DFT results

Calculations on NaLu6Sn2N9 in P-31m with r2SCAN+rVV10 yield an energy of formation of -1.41 eV/atom.